Zn4SeS3 in P-43m, cubic, bismuth substitutional on zinc, an ordered alloy by DFT-r2SCAN → distance from the Bi atom to its nearest neighbour, S (charge 0) 2.67 Å, displacement of the Bi atom from the lattice site (charge 0) 0.61 Å, distance from the Bi atom to its nearest neighbour, S (charge -1) 2.71 Å, displacement of the Bi atom from the lattice site (charge -1) 0.73 Å